When Sr2ZrPbO6 (Pmma) is calculated with MACE-MPA-0+D3(BJ) (machine-learned potential), the highest zone-centre vibration of the computed cell is 689.6 cm⁻¹ and the energy relative to the C2/m order is 5.106 meV/atom.
We ran PBEsol on Pu2InGe (P4/mmm) (remark: not the ground state) and found that its highest zone-centre vibration of the computed cell is 156.7 cm⁻¹ and its largest spin moment on one atom is 5.170 μB.
We ran SevenNet-0 (machine-learned potential) on BaLaFeRuO6 (P-42c) and found that its highest zone-centre vibration of the computed cell is 606.7 cm⁻¹ and its energy relative to the I-4 order is 13.17 meV/atom.
We ran MACE-MPA-0 (machine-learned potential) on NaGaCl3Br (Cm) (Cm order with 44% unlike pairs) (remark: doubtful: it relaxed to a cell whose proportions differ from the given one's by over 8%) and found that its highest zone-centre vibration of the computed cell is 365.9 cm⁻¹ and its energy relative to the P1 order is -3.736 meV/atom.
We ran CHGNet 0.3.0 (machine-learned potential) on Sr2RuMnO6 (P4/mcc) and found that its highest zone-centre vibration of the computed cell is 570.7 cm⁻¹ and its energy relative to the I4/m order is 19.45 meV/atom.
We ran MACE-MPA-0 (machine-learned potential) on rock-salt MgSe (Fm-3m) and found that its highest zone-centre vibration of the computed cell is 309.9 cm⁻¹.
When UPd2Pb2 (I4/mmm) is calculated with MACE-MPA-0 (machine-learned potential) (remark: doubtful: it relaxed to a cell whose proportions differ from the given one's by over 8%), the highest zone-centre vibration of the computed cell is 154.5 cm⁻¹.
When Na2Bi2O2SSe (Cm) is calculated with SevenNet-0 (machine-learned potential), the highest zone-centre vibration of the computed cell is 449.2 cm⁻¹ and the energy relative to the P4mm order is 0.629 meV/atom.
When CsSnBiBr6 (P-31c) is calculated with PET-OMAD-S+D3(BJ) (machine-learned potential) (remark: doubtful: it relaxed to a cell whose proportions differ from the given one's by over 8%), the highest zone-centre vibration of the computed cell is 182.9 cm⁻¹ and the energy relative to the P312 order is -0.410 meV/atom.
When CuIr7 (Fm-3m) is calculated with PBEsol, the highest zone-centre vibration of the computed cell is 214.4 cm⁻¹, the Poisson's ratio (Hill average) is 0.279, the longitudinal speed of sound in a polycrystal is 5.329 km/s, the transverse speed of sound in a polycrystal is 2.950 km/s and the elastic Debye temperature is 407.7 K.
When TaV3Ir2Co4 (Pmn21) is calculated with SevenNet-0 (machine-learned potential), the highest zone-centre vibration of the computed cell is 287.6 cm⁻¹.
We ran PET-OMat-S (machine-learned potential) on Hg2Ge2SeS (Fmm2) (remark: doubtful: it relaxed to a cell whose proportions differ from the given one's by over 8%) and found that its highest zone-centre vibration of the computed cell is 297.9 cm⁻¹ and its energy relative to the Pmm2 order is -4.791 meV/atom.
We ran PET-MAD-S 1.6 (machine-learned potential) on CuIF6 (P3m1) and found that its highest zone-centre vibration of the computed cell is 566.1 cm⁻¹ and its energy relative to the R-3 order is 39.08 meV/atom.
We ran PET-OMat-S (machine-learned potential) on Y2NiO4 (I4/mmm) and found that its highest zone-centre vibration of the computed cell is 799.9 cm⁻¹.
When Ti5Mo3 (P4/mmm) is calculated with PET-OMat-S (machine-learned potential), the highest zone-centre vibration of the computed cell is 273.0 cm⁻¹.
We ran PBEsol on CmS2 (P21/m) (-1.6% [001] uniaxial strain) and found that its highest zone-centre vibration of the computed cell is 306.8 cm⁻¹, its largest spin moment on one atom is 6.528 μB, its energy relative to the unstrained cell is 2.162 meV/atom and its uniaxial stress, positive in tension is -2.260 GPa.
We ran PET-OMat-S (machine-learned potential) on BaMgMnO4 (I4mm) and found that its highest zone-centre vibration of the computed cell is 683.8 cm⁻¹.
We ran PET-OMat-S (machine-learned potential) on nickel(II) titanate (R32) (R32 chemical order, 88% hetero-pairs) (remark: not the ground state) and found that its highest zone-centre vibration of the computed cell is 758.2 cm⁻¹ and its energy relative to the R-3 order with 25% unlike pairs is 52.62 meV/atom.
We ran SevenNet-0 (machine-learned potential) on BaSrZrTaO6 (P4/nmm) and found that its highest zone-centre vibration of the computed cell is 690.7 cm⁻¹ and its energy relative to the F-43m order is -2.977 meV/atom.
We ran MACE-MPA-0+D3(BJ) (machine-learned potential) on La2AsN (Imma) and found that its highest zone-centre vibration of the computed cell is 274.6 cm⁻¹ and its energy relative to the P4/mmm order is -123.5 meV/atom.
When Ag2HgGeS2Te2 (Ama2) is calculated with PET-OMat-S (machine-learned potential), the highest zone-centre vibration of the computed cell is 300.5 cm⁻¹ and the energy relative to the Fmm2 order is 8.829 meV/atom.
When vanadium dioxide (I41/a) (same cell size and shape as NbO2) is calculated with r2SCAN, the highest zone-centre vibration of the computed cell is 760.0 cm⁻¹.
We ran SevenNet-l3i5 (machine-learned potential) on LiVTe2 (P-6m2) and found that its highest zone-centre vibration of the computed cell is 274.3 cm⁻¹ and its energy relative to the P63/mmc order is 47.13 meV/atom.
When Nb2MoO6 (P-31c) is calculated with PET-OMAD-S (machine-learned potential), the highest zone-centre vibration of the computed cell is 750.0 cm⁻¹ and the energy relative to the P-31m order with 67% unlike pairs is -109.5 meV/atom.
When MnO (R-3m) (-3.6% biaxial strain in the (0001) plane) is calculated with LDA+U, the highest zone-centre vibration of the computed cell is 525.7 cm⁻¹, the largest spin moment on one atom is 4.508 μB, the energy relative to the unstrained cell is 27.81 meV/atom and the mean in-plane stress, positive in tension is -11.99 GPa. In experiments on unstrained MnO (NaCl type, rhombohedrally distorted, R-3m), the ordered moment is 4.7 μB (for Mn).
When AgZnAlSe3 (Cc) is calculated with PBEsol, the highest zone-centre vibration of the computed cell is 371.6 cm⁻¹ and the energy relative to the Cm order with 71% unlike pairs is -1.740 meV/atom.
When Y4IrTe3 (I4/mmm) is calculated with PET-OMAD-S (machine-learned potential), the highest zone-centre vibration of the computed cell is 200.8 cm⁻¹ and the energy relative to the Cmmm order is 148.9 meV/atom.
We ran N12 on Mg4SSe2Te (Aem2) and found that its highest zone-centre vibration of the computed cell is 323.0 cm⁻¹, its median energy of the optical transitions is 5.924 eV and its energy relative to the I-42m order is 6.371 meV/atom.
When NpNi2Sn2 (I4/mmm) is calculated with PET-OMat-S (machine-learned potential), the highest zone-centre vibration of the computed cell is 233.2 cm⁻¹.
We ran MACE-MPA-0 (machine-learned potential) on TiVCr2N4 (Pm) and found that its highest zone-centre vibration of the computed cell is 537.3 cm⁻¹ and its energy relative to the Pmmm order is -1.696 meV/atom.
When LuVBiO (Pmma) is calculated with PBEsol, the highest zone-centre vibration of the computed cell is 572.1 cm⁻¹ and the largest spin moment on one atom is 1.854 μB.
When Cs2BaIrO4 (I-4m2) is calculated with SevenNet-0 (machine-learned potential) (remark: not the ground state), the highest zone-centre vibration of the computed cell is 708.1 cm⁻¹.